- VCr4Mn5 [No. 123]: DFT-r2SCAN volume 14 Å³/atom
- Rb2TaTe3O12 [No. 166]: DFT-r2SCAN states at Fermi level with spin-orbit coupling 0.15 per eV per atom
- Na3GdAt6 [C2]: r2SCAN+rVV10 site moments (Gd) 7.02 μB
- Y2RuGa2 [No. 12]: DFT-r2SCAN mean Bader charge (Y) 1.59 e, mean Bader charge (Ru) -1.35 e, mean Bader charge (Ga) -0.92 e